Computed values

r2SCAN+rVV10 predicts that fcc Kr (remark: doubtful) has a directionally averaged hole effective mass (harmonic mean) of 1.811 m_e.
r²SCAN gives cubic Nb3W5 (#229) (-3.6% biaxial strain in the (001) plane, other dimensions held) an average DOS within approximately ±0.2 eV of the Fermi level of 0.421 states/eV per atom, an E_strained − E_unstrained of 89.08 meV/atom and a direction-averaged in-plane stress σ_ip (positive for tension) of -26.02 GPa.